Calculated properties

gas-phase dissociative ionization e⁻ + AlMe(NHtBu) → AlMe + NHtBu⁺ (rearranged) + 2 e⁻ | B2GP-PLYP-D3(BJ)//ωB97X-D3(BJ) (remark: not checked against measurements) | thermochemical onset at 0 K 7.68 eV
gas-phase dissociative ionization e⁻ + SnHEt2 → SnHEt⁺ + C2H5 + 2 e⁻ | r2SCAN-D4//ωB97X-D3(BJ) (remark: not checked against measurements) | thermochemical onset at 0 K 9.20 eV
gas-phase electron-impact dissociative ionization e + SiCl3(NH3) → SiCl3⁺ + NH3 + 2e | r2SCAN-D4//ωB97X-D3(BJ) (remark: not checked against measurements) | thermochemical onset at 0 K 8.33 eV
H⁻ production by DEA to gas-phase CH2ClI with CHClI as the neutral fragment | B2GP-PLYP-D3(BJ)//ωB97X-D3(BJ) (remark: not checked against measurements) | thermochemical onset at 0 K 3.49 eV